Calculated properties

With DD-PBE0, we obtain for Si self-diffusion in bulk diamond-cubic Si (defect charge 0) (remark: not checked against measurements) a migration barrier of the Si self-interstitial of 0.30 eV.